Computed values

| Formula | Symmetry | System | Theory | Remark | Result |
|---|---|---|---|---|---|
| YTe3 | Cmcm | r2SCAN structure, axes a < c < b | LAK | without dispersion, so weakly bound layers or chains may lie too far apart | Sharvin conductance per unit area through the (111) plane 0.400 ×10¹⁵ S/m² |
| wurtzite GaN | - | F interstitial (F<sub>i</sub>), charge 0, spin 1/2, about Cs symmetry, nucleus: F with 1 Ga at 1.87 Å and 1 N at 2.14 Å, part of the defect, 2.14 Å from the atom with the most spin | HSE06 | this charge is never the stable one; in a test radical the isotropic part was over 25% off the all-electron value | ¹⁹F hyperfine A-tensor eigenvalue with the smallest absolute value 183 MHz; ¹⁹F hyperfine A-tensor eigenvalue with the second-largest absolute value 183 MHz; principal value of A(¹⁹F) with the largest magnitude 624 MHz; core-polarization contribution to the isotropic ¹⁹F hyperfine constant -97.3 MHz |